DFT results

Crystal	System	Functional	Remark	C 1s binding energy (referenced to the vacuum level of the adsorbate-free surface, calibrated to one measured line) [eV]
α-cristobalite SiO2(101) surface with 4.9 single silanol groups per nm²	C atom (in C2H6InO3; bonded to 3 H and In) of the adsorbed product of the step O-InMe2* + O3 → O-InMe(CH2-OOOH)* (earlier: InMe3 binds at O-H and loses Me as CH4), adsorbed at an areal density of 0.61/nm²	PBEsol ΔSCF on r2SCAN+rVV10 geometries	its lab check passed, but had no case like this; the product may have lower forms	289.50